DFT (r2SCAN) predicts that Hf2PdSb3 (P-4m2) has an elongation of the Wulff shape of 1, a flatness of the minimum-surface-energy crystal shape of 1.318, a Wulff area ratio A_{hkl}/A_total for the dominant form of 37 %, an average surface energy of the equilibrium crystal shape of 0.90 J m⁻², an E_form (5 nm NP) of -0.375 eV per atom and a sphericity of the Wulff shape of 0.93.
DFT (r2SCAN) gives Al6Fe5Mn (Cmmm, no. 65) an E_form of -0.27 eV per atom.
hybrid DFT (HSE06) predicts that chalcopyrite MgSnAs2 (I-42d) has a net magnetization of 0.00 μB/atom.
r²SCAN+rVV10 predicts that Bi2RuSc6 (P-62m, no. 189) (remark: the magnetic order is undecided) has a net magnetization of 0.07 μB/atom.